DFT results

A F dopant on a Se site in ordered Mg0.25Zn0.75Se in No. 215 (ordered alloy, under the most favorable growth conditions for the defect, Δμ_F = -5.14 eV and Δμ_Se = -1.7 eV relative to the elemental phases) was studied in r²SCAN with HSE06 band edges (remark: not checked against measurements), where its formation energy E_f of the defect with charge +1 for a Fermi level at the top of the valence band equals 0.28 eV, its formation energy E_f of the defect with charge -1 for a Fermi level at the top of the valence band equals 4.71 eV and its formation energy ΔEf with the Fermi level at the center of the bandgap equals 1.60 eV.
K on Ga's site in GaAl3P4 in P-43m (an ordered alloy, in the growth that favours it most, with chemical potentials relative to the elements of -0.84 eV for K and -0.66 eV for Ga) was studied in r²SCAN with HSE06 band edges (remark: not converged with the cell's size; not checked against measurements), where its formation energy E_f of the defect with charge +2 for a Fermi level at the top of the valence band equals 3.84 eV, its formation energy E_f of the defect with charge +1 for a Fermi level at the top of the valence band equals 3.79 eV, its formation energy E_f of the defect with charge 0 for a Fermi level at the top of the valence band equals 4.39 eV and its formation energy E_f of the defect with charge -2 for a Fermi level at the top of the valence band equals 6.85 eV.
A Br dopant on an O site in monoclinic hafnia in No. 14 (Wyckoff position 4e, coordinated by 3 Hf and 1 O at 2.19 Å on average, chemical potentials chosen to minimize the formation energy, μ_Br = -1.93 eV and μ_O = -5.57 eV referenced to the elements) was studied in r²SCAN with HSE06 band edges (remark: not checked against measurements), where its formation energy E_f of the defect with charge +2 for a Fermi level at the top of the valence band equals -1.27 eV.
Within HSE06, a Ta interstitial defect in cristobalite-like germanium diselenide in No. 122 (μi = μi(pure element) for every species) (remark: a lower state may be missing; a hybrid suits this metal reservoir poorly; not checked against measurements) is found to have a formation energy E_f of the defect with charge -2 for a Fermi level at the top of the valence band of 5.03 eV and a formation energy E_f of the defect with charge -3 for a Fermi level at the top of the valence band of 7.28 eV.
Within r²SCAN+rVV10 with HSE06 band edges, Te on Se's site in As2Se3 in C2/m (on the 4i site with 3 As neighbours at a mean 2.62 Å, in the growth that favours it most, with chemical potentials relative to the elements of -0.01 eV for Te and -0.2 eV for Se) (remark: not checked against measurements) is found to have a formation energy E_f of the defect with charge +2 for a Fermi level at the top of the valence band of 0.33 eV.
Within HSE06, a Pt interstitial defect in ordered Ga0.125Al0.875N in No. 8 (atomically ordered alloy, each species in equilibrium with its pure elemental phase) (remark: a lower state may be missing; a hybrid suits this metal reservoir poorly; not checked against measurements) is found to have a formation energy E_f of the defect with charge +4 for a Fermi level at the top of the valence band of 2.98 eV, a formation energy E_f of the defect with charge +3 for a Fermi level at the top of the valence band of 3.53 eV, a formation energy E_f of the defect with charge +2 for a Fermi level at the top of the valence band of 4.50 eV, a formation energy E_f of the defect with charge +1 for a Fermi level at the top of the valence band of 5.53 eV, a formation energy E_f of the defect with charge -1 for a Fermi level at the top of the valence band of 11.80 eV and a formation energy E_f of the defect with charge -2 for a Fermi level at the top of the valence band of 16.45 eV.
Within r²SCAN with HSE06 band edges, a Cd dopant on a Zn site in zinc-blende ZnS (optimal growth conditions for doping, Cd at -1.62 eV and Zn at -1.97 eV on a chemical-potential scale where the pure elements are 0) (remark: not checked against measurements) is found to have a formation energy E_f of the defect with charge 0 for a Fermi level at the top of the valence band of 0.17 eV and a formation energy ΔEf with the Fermi level at the center of the bandgap of 0.17 eV.
A Zn dopant on a Mo site in 2H-molybdenum ditelluride in No. 194 (optimal growth conditions for doping, Zn at -1.07 eV and Mo at -0.92 eV on a chemical-potential scale where the pure elements are 0) was studied in r²SCAN+rVV10 with HSE06 band edges (remark: not checked against measurements), where its formation energy E_f of the defect with charge +2 for a Fermi level at the top of the valence band equals 2.73 eV, its formation energy E_f of the defect with charge +1 for a Fermi level at the top of the valence band equals 2.83 eV, its formation energy E_f of the defect with charge -1 for a Fermi level at the top of the valence band equals 3.83 eV and its formation energy E_f of the defect with charge -2 for a Fermi level at the top of the valence band equals 4.73 eV.